DFT results

compound & symmetry & case & method & minimum H–Al interatomic distance in charge state +2 [Å] & H displacement from the ideal lattice site, charge state +2 [Å] & minimum H–Al interatomic distance in charge state -2 [Å] & H displacement from the ideal lattice site, charge state -2 [Å] \\
\hline
Al$_4$Sb$_3$As & P-43m & H$_\text{As}$, ordered phase of the alloy & DFT-HSE06 & 1.63 & 0.88 & 1.64 & 1.22 \\